Simulation summary

LDA (VWN) run on IrPt3Si2 (space group P-4m2) finished: density of states within about 0.2 eV of the Fermi energy = 0.149 states/eV per atom